DFT results

diamond cubic silicon, substitutional copper (Cu_Si), q = -2, S = 1/2, approximate Cs symmetry | PBEsol on HSE06 geometries | sum of Cu atomic spin populations: 0.18 electrons | sum of Si atomic spin populations: 0.82 electrons
α-quartz silicon dioxide, copper interstitial defect (Cu_i), q = +2, S = 1/2, approximately C1 symmetry | DD-PBE0 on HSE06 geometries | sum of Cu atomic spin populations: 0.85 electrons | sum of O atomic spin populations: 0.15 electrons | sum of Si atomic spin populations: 0.00 electrons